Computed values

formula, system, functional, remark, result
bare W(110), "ordered monolayer of the carboxylic acid C13H26O2 (R-COOH → RCOO* + ½ H2, R = dodecyl)", r²SCAN+rVV10 on rev-vdW-DF2 geometries, "not checked against measurements; a small difference, which magnifies errors; at one density or more, a carboxylate has bent over, and binds through its carbon too", "ΔE per added molecule (4.04 → 4.72 molecules/nm², ΔE < 0 favorable) -4.1 eV"
monoclinic (P21/c) HfO2 with Al on 12.5% of the cation sites and W on 6.25% of the cation sites, "stress-free, one quasi-random Hf26Al4W2O64 cell", r²SCAN+rVV10, -, effective coordination number of O 3.1; mean bond distance of O to its bonded neighbours 2.070 Å
bare Ru(0001), "band of the C-C stretch of CH3 bonded to C (the 3rd highest in wavenumber of 4 such; one mode per cell) at the reacting site after the step SiH3(NiPr2) → SiH3* + NiPr2*, 1.0 nm² cell", r²SCAN+rVV10, the product may have lower forms, mean bond length ⟨r⟩ of the stretching bonds 1.529 Å; Cartesian spring constant between the bonded atoms along the internuclear axis 16.1 eV/Å²; band composition (share of the assigned motion) 65 %
product complex in the WO(SiCl3)F3 + HF silylation channel of the gas-phase WOF4 + SiHCl3 reaction, singlet, PBE0-D3(BJ)//ωB97X-D3(BJ), not checked against measurements, "enthalpy minus the summed enthalpies of the isolated reactants, all at 298 K 81.4 kJ mol⁻¹"
rutile TiO2 with 1 Ti replaced by Er and 1 by Ta in a supercell of 16 formula units, "lowest arrangement found, stress-free, space group Cm, the ideal rutile cell's axes a ≤ b", r²SCAN+rVV10, "not checked against measurements; the rutile cell can't hold a distortion that may lower it; functionals disagree on how polar it is; the cell is polar, so this may be a frozen ferroelectric's response; undoped rutile TiO2 comes out much too soft; includes local shifts around the defects", ionic polarization calculated from formal charges 7.2 μC cm⁻²
InAs(110) (clean surface), "etch step CH3F(g) → CH3 (on 1 As) + F (on 1 In) (CH3F breaking its C-F bond), 1.57 nm² cell", r²SCAN+rVV10, charges from the smooth valence density, net charge of the gas-derived atoms at the transition state from Bader analysis -0.28 e; total Bader charge Q of the gas-derived atoms in the adsorbed-product structure -0.88 e
reaction Ir(MeCp)(cod)* → Ir(cyclo[C(CH2)CHCHCHCH])(cod)* + H* on Ir(211) precovered with 5.5 H per nm², "1.82 nm² cell, cod: 1,5-cyclooctadiene", rev-vdW-DF2, "this method missed its lab check on clean surfaces' barriers; an adsorbate's ring lies on the surface, and has nearly left its metal; the barrier may be far too high, as the path may not begin at the reactant's lowest pose", E_a from the adsorbed reactant 0.78 eV
one additional H atom incorporated in an amorphous Ta50C25N25 matrix, "mean over cells, most stable site half filled in equilibrium with ideal H2 gas", PBEsol on rescaled r²SCAN geometries, not checked against measurements; a cell of the glass isn't fully settled; a learned potential made the glass, log₁₀(p/bar) of the gas at 25 °C -12.1; log₁₀(p/bar) of the gas at 100 °C -8.3; log₁₀(p/bar) of the gas at 400 °C -1.5